Simulation summary

Crystal & Symmetry & Method & Remark & Result \\
\hline
SnAs4Se7 & P-3m1 & rVV10 & - & bulk modulus 44 GPa \\
LuLa3S4 & Cmmm & PET-OMAD-S (machine-learned potential) & without LO-TO splitting & top optical phonon 279 cm⁻¹ \\